According to r2SCAN+rVV10, scandium ad-atom on a single freestanding sheet of 2H-phase MoSe2 (remark: such values missed their lab check) has a (2+/+) CTL above the VBM of 0.06 eV, a (2+/+) CTL below the CBM of 1.51 eV and a (+2/+1) charge transition level relative to the vacuum level of -5.52 eV.

At the r2SCAN ΔSCF on r2SCAN+rVV10 geometries level, a C atom (bonded to 3 H and N; one of 8 alike) of intact adsorbed Hf(NMe2)4 on uncovered (111) face of In2O3 in its bixbyite form (surface coverage 0.56 nm⁻²) (remark: its lab check passed, but had no case like this) shows a C 1s BE (vs. E_vac of the adsorbate-free surface, one-point calibration to experiment) of 290.85 eV.

According to HSE06 ΔSCF on r2SCAN+rVV10 geometries, a C atom (bonded to 3 H and Al; C-Al 1.94 Å) of intact adsorbed AlMe3 on amorphous HfO2 with 6.7 F atoms/nm² (surface coverage 0.84 nm⁻²) (remark: its lab check passed, but had no case like this; one small patch, and a learned potential made the glass; the surface is metastable, as it has a lower form) has a C 1s BE (vs. E_vac of the adsorbate-free surface, one-point calibration to experiment) of 288.33 eV.

At the rev-vdW-DF2 level, Ni in place of one Al atom in the top plane of the Al-terminated NiAl(100) surface (remark: this method missed its lab check on pure metals; the clean slab may be magnetic) shows a substitution energy relative to bulk Al and ferromagnetic bulk Ni of 0.20 eV.

According to rev-vdW-DF2, an ordered monolayer of the carboxylic acid C7H5F9O2 (R-COOH → RCOO* + ½ H2, R = 1H,1H,2H,2H-perfluorohexyl) on adsorbate-free Co(0001) surface (surface density 3.17 molecules per nm², 1 in each cell) has a number of gauche torsions along the tails, Ng of 0 per cell, an average number of bonds to the surface of 2 per molecule and an avg. bond length, adsorbate O to substrate Co of 1.98 Å.

At the r²SCAN level, the scandium-nitrogen pair (ScHf–NO) in HZO (space group Pc) (polar orthorhombic phase, Hf and Zr in alternate (001) planes, charge +2, on the O site with 2 Hf at 2.04 to 2.13 Å and 1 Zr at 2.17 Å, atom: O with 1 N at 1.47 Å, 1 Sc at 2.12 Å, 1 Zr at 2.31 Å and 1 Hf at 2.64 Å, 1.5 Å from the defect) shows a net Bader charge on O in the ground state of -0.91 e and a defect-induced change in the Bader charge on oxygen of 0.41 e.

According to G0W0@ωB97X-D3(BJ)//ωB97X-D3(BJ), gaseous B(SiH3)3 (name: tris(silyl)borane) has a binding energy of occupied level 1, counted from the highest, with levels of like energy grouped of 10.3 eV, a binding energy of occupied level 2, counted from the highest, with levels of like energy grouped of 12.5 eV, a binding energy of occupied level 3, counted from the highest, with levels of like energy grouped of 12.9 eV, a binding energy of occupied level 4, counted from the highest, with levels of like energy grouped of 14.5 eV, a binding energy of occupied level 5, counted from the highest, with levels of like energy grouped of 17.8 eV and a binding energy of occupied level 6, counted from the highest, with levels of like energy grouped of 19.2 eV.

At the r2SCAN-D4//ωB97X-D3(BJ) level, the gas-phase ligand exchange Ru(C2H5)Cp(CO)2 + SiH2I2 → RuCpI(CO)2 + SiH2ICH2CH3 (remark: not checked against measurements; DFT didn't confirm the whole path; part of the path wasn't followed, so the barrier may be higher) shows a ΔH‡(298 K) from separated reactants on the singlet surface of 147.1 kJ/mol.

At the HSE level, an Al atom (bonded to 2 O at 1.77 to 1.94 Å, 1 C at 1.98 Å and 1 Al at 2.62 Å; 1.5 Å from the defect's centre; 1.2 Å into the amorphous Al2O3 from the interface at the C face (000-1) of 4H-SiC) at an O vacancy (charge 0; 1.8 Å into the amorphous Al2O3 from the interface at the C face (000-1) of 4H-SiC) in a stack of Al2O3/4H-SiC(0001) interface (remark: one small model of the interface) shows an IAO-derived net atomic charge q(Al) in the ground state of 0.74 e.

At the ωB97M-V with measured sublimation enthalpies and rev-vdW-DF2's formation energy of the solid level, the reaction RuCp2(g) + 3 Al(C2H5)3(g) → RuAl(s) + 2 AlCp(g) + 6 C2H4(g) + 3 C2H6(g) + 3/2 H2(g) (remark: this method missed its lab check) shows a ΔrH(298 K) of 3.14 eV.

At the PBEsol ΔSCF on r2SCAN+rVV10 geometries level, a Cl atom (bonded to Si) of intact adsorbed SiH3Cl on bare TiSi2 (001) substrate (C54 phase) (surface coverage 0.64 nm⁻²) (remark: its lab check passed, but had no case like this; the thin slab distorts; the surface is metastable, as it has a lower form; at best metastable, as a reacted form is lower) shows a binding energy of the Cl 2p3/2 photoemission line (zero at the Fermi level, calibrated using one measured line) of 198.75 eV.

At the RPBE//r2SCAN+rVV10 level, the etch step (*Ge)Ge(OH)3 + H2O(g) → *GeH + Ge(OH)4(g) (H2O breaking the last Ge-Ge back bond; once the site has reacted with 2 H2O) on Ge(100)-(2×1), with one H on each dimer atom (1.28 nm² cell) (remark: not checked against measurements) shows an adsorption energy of the pre-reaction complex (negative if exothermic) of -0.17 eV.